Calculated properties

* AuSnNb4C2 (space group C2/m): r²SCAN+D3(BJ)+SOC (remark: doubtful: it includes the strain energy of another functional's geometry) formation energy -0.6 eV/atom
* In2Ga4P5As (space group R3), S substituting for P (next to 4 Ga), 1 in 10: DFT-r2SCAN lattice constant a 6.918 Å, lattice constant c 19.66 Å, mean distance from the doped site to its 4 nearest neighbours 2.518 Å, change in volume per atom 1.071 %
* Mo2TaB2 (space group P4/mbm), (100) surface plane, 9.1 Å thick: DFT-r2SCAN theoretical band gap 0.0 eV
* Mg2SeTe (space group R-3m), (11-20) surface plane, 10.0 Å thick: DFT-HSE06 mean distance to the nearest neighbour 2.699 Å, distance between the film's outermost nuclei 8.518 Å, shortest distance between two atoms 2.616 Å
* Ru3Ca2O8 (space group C2/m), (110) surface plane, 5.0 Å thick: DFT-HSE06 net magnetic moment 0.2 μB/atom
* TiZr2O6 (space group P4_2/mnm): DFT-HSE06 lattice constant a 4.762 Å, lattice constant c 9.440 Å, density 5.062 g/cm³, mean distance to the nearest neighbour 1.995 Å, shortest distance between two atoms 1.959 Å
* Ag2V3S6Te (space group P-62m), Cu substituting for Ag, 1 in 6: DFT-r2SCAN lattice constant a 5.525 Å, lattice constant c 7.983 Å, mean distance from the doped site to its 2 nearest neighbours 2.447 Å, change in volume per atom -0.883 %
* Cu2SiTe3 (space group Cc), (010) surface plane, 18.7 Å thick: WC (remark: doubtful: it includes the strain energy of another functional's geometry) surface energy 0.4 J/m2
* Au12Ba (space group C2/m): DFT-PBEsol density of states within about 0.4 eV of the Fermi level 0.252 states/eV per atom
* GaPt7Ca2P3 (space group I-4m2), neutral vacancy on the Pt sublattice (site 3 of 4), supercell size: 26 atoms: HLE17 density of states within about 0.4 eV of the Fermi level 0.363 states/eV per atom
* Zn2SeO3 (space group Pn-3m): revTPSS (remark: doubtful: it includes the strain energy of another functional's geometry) energy of mixing from ZnO2 and ZnSe2 in the Fm-3m structure 141.6 meV/atom
* NiZr2P2 (space group P6_3/mmc), (11-20) surface plane, 3.7 Å thick: PBEsol+DMFT largest lasting moment of a d shell in the paramagnet 0.068 μB, largest instantaneous moment of a d shell 0.998 μB, mass enhancement of the quasiparticles 1.087